Calculated properties

MoCrSb4 [P2, #3] / PET-OMat-S (machine-learned potential) / incompressibility 55 GPa